Calculations on Mg$_{8}$Cu$_{8}$GaSn$_{7}$ (F$\bar{4}$3m) with r2SCAN, for the best-conducting or the mean polarisation yield a lowest plasmon resonance energy (max-conductivity or avg. polarization) of 2.12 eV. With r2SCAN, we obtain for the Ag$_{3}$Hg(221) surface (Pm$\bar{3}$m) an electron work function of 4.3 eV. With r2SCAN, we obtain for the (01$\bar{1}$2) surface plane of BeMoO$_{4}$ (beryllium molybdate) (P3$_{1}$21) a surface energy γ of 0.5 J/m². With linear response in r2SCAN, we obtain for Co$_{3}$NiSi$_{8}$ (Pm$\bar{3}$m) an electron-phonon coupling strength of 0.30.